compound  space group  method  formation energy [eV per atom]
BaMo$_{2}$TeO$_{9}$  P2$_{1}$  r²SCAN  -2.2
Y5Zr3N8  R-3m  r²SCAN  -2.0